Simulation summary

r²SCAN+U predicts that a (10-10)-oriented LiMnFeF6 surface in P321 (top layer half a plane of F, then half a plane of F and F, from the bulk band edges) has an electron affinity of 5.46 eV. DFT-HSE06 gives a (110)-oriented Te2SeO7 surface in Pmn2_1 (top layer O, then O and O, from the bulk band edges) an electron affinity of 3.64 eV. DFT-HSE06 gives the (100) surface of TbVO3 in Pnma (ending in 2 O over Tb, from the bulk band edges) (remark: 4f levels left out) an electron affinity of 2.56 eV. DFT-r2SCAN predicts that the (100) surface of TiSi2O6 in C2/c (ending in half a plane of O over Si, half a plane of O and O, from the bulk band edges) has an electron affinity of 4.62 eV.